Computed values

Task: estimate the DFT-PBEsol result for a (11-20)-oriented surface of Ta3Fe3BiSb2 in #156 (non-spin-polarized).
Answer: E_vac − E_F 4.28 eV